First-principles data

## ordered In1.5Ga0.5O3 (R3, no. 146), sheared by +2.4% between the [0001] and [11-20] axes
HSE06@PBE results
calculated lowest direct bandgap: 2.683 eV

## Ga2AlPAs2 (P3m1)
DFT-HSE06 results
calculated lowest direct bandgap: 1.614 eV

## InBr3 (R-3c, no. 167)
PBEsol+D3(BJ) results
calculated lowest direct bandgap: 1.071 eV

## MoSeTe (R3m, no. 160)
HSE06@PBE results
calculated lowest direct bandgap: 1.797 eV

## ordered Si0.5Ge0.5 (P2_1/m, no. 11)
GFN1-xTB (tight binding) results
calculated lowest direct bandgap: 0.414 eV

## MgZnSn2O6 (R3), +2.4% biaxial strain in the (0001) plane
HSE06@PBE results
calculated lowest direct bandgap: 3.561 eV

## ScInN2 (R-3m)
GW (G0W0@PBE) results
calculated lowest direct bandgap: 3.068 eV

## Ga2AlAs3 (P3m1, no. 156), (0001)-plane biaxial strain: +1.5%
GW (G0W0@PBE) results
calculated lowest direct bandgap: 1.096 eV

## α-NaOH (Cmcm)
HSE06@PBE results
calculated lowest direct bandgap: 4.577 eV

## GeSb2Se2Te2 (R3m), +2% uniaxial strain along [11-20]
DFT-r2SCAN results
remark: doubtful: the k-points may have missed a band edge, or a crossing of bands
calculated lowest direct bandgap: 0.224 eV

## ScGaAlInO6 (R3, no. 146)
DFT-HSE06 results
calculated lowest direct bandgap: 5.085 eV

## Pb2BiTaO6 (Pmm2, no. 25)
PBE0@PBE results
calculated lowest direct bandgap: 3.220 eV

## PbGeS2 (Pmc21)
PBE0@PBE results
calculated lowest direct bandgap: 2.402 eV

## Pt4S4Te3Se, 2D sheet
r²SCAN+rVV10 results
calculated lowest direct bandgap: 1.224 eV

## ScLuAl2O6 (P21/c)
DFT (LDA) results
calculated lowest direct bandgap: 2.999 eV

## K2NbBiO6 (Fm-3m, no. 225)
HSE06@PBE results
calculated lowest direct bandgap: 2.167 eV